DFT results

bixbyite In2O3 (Ia-3, No. 206), Mg_In defect, charge +1, spin 1, on the In site with 6 O at a mean 2.19 Å, about C1 symmetry, nucleus: In with 6 O at 2.13 to 2.20 Å, 2.2 Å from the atom with the most spin | DD-PBE0 on HSE06 geometries (remark: a lower, rearranged state exists; the isotropic part lacks core polarization) | isotropic ¹¹⁵In hyperfine coupling a -59.2 MHz | axial ¹¹⁵In hyperfine coupling b (A∥ = a + 2b) -1.48 MHz